Calculated properties

Q: What does HISS give for a Tc-for-Hf substitution in monoclinic HfO<sub>2</sub> (space group #14) (spin magnetic moments of 1 and 0 μB in charge states -2 and -3, respectively) (remark: one charge is never the lowest (negative U); a lower electronic state was found; such values missed their lab check)?
A: The vertical photoionization energy (electron release from charge -3) is 1.88 eV.

Q: What does r2SCAN give for a S-for-O substitution in baddeleyite (ZrO<sub>2</sub>) (O site type: 3 × Zr at mean 2.09 Å, spin polarization 1 μB at q = +3 and 0 μB at q = +2, metastable minimum used for q = +2) (remark: it has rearranged away from the named sites; one charge is never the lowest (negative U); the host also self-traps holes; such energies were too low in their lab check)?
A: The vertical photoionization energy (hole release from charge +3) is 1.45 eV.

Task: estimate the r2SCAN result for the C interstitial in β-Ga<sub>2</sub>O<sub>3</sub> (net spin moment: 1 μB for charge +1, 0 μB for charge 0, metastable defect configuration for charge +1) (remark: one charge is never the lowest (negative U); such energies were too low in their lab check).
Answer: vertical photoionization energy (electron release from charge 0) 2.05 eV

Q: What does DD-r2SCAN give for the Ir interstitial in zinc blende GaAs (space group #216) (spin magnetic moments of 1 and 0 μB in charge states 0 and -1, respectively) (remark: such values missed their lab check)?
A: The vertical photoionization energy (electron release from charge -1) is 0.48 eV and the vertical emission energy if radiative (hole capture at charge -1) is 0.86 eV.